DFT results

When an As vacancy with added H near the interface of Al2O3 on As-terminated GaAs(001) (0.7 Å into the GaAs from interface 1, the upper As-terminated (001) face of GaAs against Al2O3) is calculated with TASK (remark: one site in one model; its depth differs with its charge; the same calculation in HSE06 missed its lab check), the defect transition level (0/-1) above E$_V$ of GaAs is 0.47 eV.
We ran r²SCAN on an As vacancy near the interface of pseudomorphic Al0.25Ga0.75As on GaAs(001) (2.1 Å into the Al0.25Ga0.75As from interface 1, at a site bonded to 1 Al + 3 Ga) (remark: one site in one model; one charge is only metastable; the same calculation in HSE06 missed its lab check) and found that its defect transition level (+3/+2) above E$_V$ of GaAs is -0.22 eV, its defect transition level (+3/+1) above E$_V$ of GaAs is -0.33 eV and its defect transition level (+2/+1) above E$_V$ of GaAs is -0.45 eV.